DFT results

| Compound | Symmetry | Method | Result | observed |
|---|---|---|---|---|
| monoclinic niobium(IV) telluride | - | r²SCAN+rVV10 | enthalpy of formation -0.55 eV per atom | - |
| orthorhombic yttrium orthoborate | No. 63 | a fit to the RPA's screening (on r²SCAN's bands) | screening parameter 1.46 Å⁻¹ | - |
| trigonal Pr₂CF₂ | No. 164 | Boltzmann equation in r²SCAN+rVV10 | relative coherence contribution to the lattice thermal conductivity at room temperature (BTE, r2SCAN) 3.73 %; max-to-min anisotropy ratio of the phonon thermal conductivity at room temperature from r²SCAN BTE calculations 1.08; minimum principal component of κph(300 K) from the BTE at the r²SCAN level 5.50 W/m·K; average phonon broadening relative to mode frequency at room temperature from the BTE with the r2SCAN functional 2.76 %; direction-averaged lattice thermal conductivity κL at room temperature from dispersion-corrected r2SCAN 5.8 W/m·K | - |
| hexagonal dinickel silicide | No. 189 | r2SCAN | density ρ 7.51 g/cm^3; energy above the convex hull of competing phases -42 meV per atom; atomisation energy per atom 5.18 eV per atom; total DOS at the Fermi energy 0.30 per eV per atom | Ni2Si (Pnma): density = 7.2 g/cm³ (290 K) |